{"compound": "In2TeSe", "space_group": "Cm", "method": "HSE06+D3", "mean electron mass [electron masses]": 0.21}
{"compound": "Zr5NbB3C2", "space_group": "C2/m", "method": "r2SCAN", "volume [Å³ per atom]": 15}
{"compound": "H2HgNCl", "space_group": "Pmma", "method": "HSE06+D3(BJ)", "theoretical widest gap near the Fermi level [eV]": 3.699, "theoretical gap between filled and empty levels [eV]": 3.699}
{"compound": "FeMn2C6N6", "space_group": "P-31m", "system": "V_{N}[0], 30-atom cell, from the pure elements", "method": "PET-OMat-S (machine-learned potential)", "defect formation energy [eV]": 3.7}
{"compound": "SnS2", "space_group": "Fd-3m", "system": "Si substituting for Sn, 12.5% Si", "method": "HSE06", "lattice constant a [Å]": 10.32, "mean distance from the doped site to its 6 nearest neighbours [Å]": 2.342, "change in volume per atom [%]": -3.135}
{"compound": "AgPt3", "space_group": "P-6m2", "system": "Mg_{Ag}, 1 in 9", "method": "PBEsol", "substitution energy [eV]": -1.7}
{"compound": "NiMoB2", "space_group": "P2_1/m", "system": "C_{i}[0], 32-atom cell", "method": "r2SCAN", "density of states within about 0.4 eV of the Fermi level [states/eV per atom]": 0.314}
{"compound": "Ta3NbW8", "space_group": "P3m1", "system": "neutral Nb-on-Ta antisite (next to 8 W), 36-atom cell, from the pure elements", "method": "r2SCAN", "defect formation energy [eV]": 0.1}
{"compound": "HgP2", "space_group": "Pna2_1", "system": "(1 0 0) face, 19.6 Å film", "method": "LDA", "electron affinity [eV]": 3.9}
{"compound": "ZnCuLa4", "space_group": "P4/mmm", "method": "PBEsol", "bulk modulus [GPa]": 28}
{"compound": "BaScAu", "space_group": "P4/nmm", "system": "(100) surface, 7.2 Å film", "method": "rev-vdW-DF2", "remark": "doubtful: it includes the strain energy of another functional's geometry", "surface energy [J/m²]": 0.8}
{"compound": "AlMo2WN4", "space_group": "P3m1", "method": "HSE06", "density of states within about 0.4 eV of the Fermi level [states/eV per atom]": 0.432}
{"compound": "HfZnN2", "space_group": "R-3m", "system": "(10-10) face, 9.5 Å film", "method": "HSE06", "remark": "doubtful", "work function [eV]": 4.6}
{"compound": "MoNb2Ti", "space_group": "Fm-3m", "system": "(1 1 0) face, 9.1 Å film", "method": "optB88-vdW", "work function [eV]": 4.6}
{"compound": "Ta3Nb2V2N7", "space_group": "P3m1", "system": "Sn substituting for Nb (site 1 of 2), 12.5% Sn", "method": "HSE06", "theoretical gap between filled and empty levels [eV]": 0.000}
{"compound": "MgVI4", "space_group": "R-3m", "system": "Sr substituting for Mg, 1 in 4", "method": "EV93", "net spin moment of the cell [μB]": 11.99, "largest spin moment on one atom [μB]": 2.677}